Computed values

* tetragonal MnCo6Pt in #123: PBEsol volume 11.0 Å³ per atom
* orthorhombic Ta3NbSe16I2 in #22, -2% uniaxial strain along [001]: PET-OMat-S+D3(BJ) (machine-learned potential) volume 25.0 Å³ per atom